Formula & Space group & System & Theory & Remark & Result \\
\hline
β-Si$_{3}$N$_{4}$ & - & rhodium atom occupying a silicon lattice site (Rh$_{\mathrm{Si}}$), net spin 0 μB at charge +1 and 1 μB at charge 0 & DD-r²SCAN + one-dimensional multiphonon theory with HSE06 coupling & depends on where the coupling is taken; such values missed their lab check badly, and real capture can be far faster & σ$_{p}$(T = 300 K) for direct multiphonon capture of a hole at a defect of charge 0 2.9e-17 cm² \\
HfO2 & Pca21 & F on O's site, on the O site with 3 Hf neighbours at a mean 2.10 Å, net spin 1 μB at charge 0 and 0 μB at charge -1, in a metastable form at charge 0 & r²SCAN + one-dimensional multiphonon theory with HSE06 coupling & one charge is never the lowest (negative U); from an extrapolated curve; near or past the s-wave limit, so it only shows fast capture; such values missed their lab check badly, and real capture can be far faster & direct MPE electron capture cross section at 300 K (initial charge 0) 8.3e-16 cm² \\
4H-SiC & P6$_{3}$mc & platinum atom occupying a silicon lattice site (Pt$_{\mathrm{Si}}$), on the hexagonal site of Si, net spin 3 μB at charge -1 and 2 μB at charge -2 & HSE06 + one-dimensional multiphonon theory & from an extrapolated curve; such values missed their lab check badly, and real capture can be far faster & direct MPE electron capture cross section at 300 K (initial charge -1) 3e-17 cm²; direct MPE electron capture cross section at 150 K (initial charge -1) 7.5e-18 cm²; direct MPE electron capture cross section at 450 K (initial charge -1) 5.9e-17 cm²; nonradiative electron capture coefficient at 300 K, direct multiphonon emission, for a center initially in charge state -1 5.9e-10 cm³/s; activation energy of the electron capture cross-section near 300 K, charge state -1 0.05 eV \\
GaN & - & zinc atom occupying a gallium lattice site (Zn$_{\mathrm{Ga}}$), net spin 1 μB at charge 0 and 0 μB at charge -1 & HISS + one-dimensional multiphonon theory with HSE06 coupling & from an extrapolated curve; near or past the s-wave limit, so it only shows fast capture; such values missed their lab check badly, and real capture can be far faster & σ$_{p}$(T = 300 K) for direct multiphonon capture of a hole at a defect of charge -1 6.3e-12 cm² \\